Simulation summary

formula; case; theory; remark; lowest-formation-energy charge state with the Fermi level at the valence band edge of amorphous InGaZn₄O₇ [e]; equilibrium defect charge in the n-type limit, E_F = E_C of amorphous InGaZn₄O₇ [e]
an O vacancy near the interface of amorphous Al2O3 on amorphous InGaZn4O7; 0.2 Å into the amorphous InGaZn4O7 from interface 2; HISS; "one site in one model; shallow levels aren't counted; a lower structure may be missing"; 2; 0.00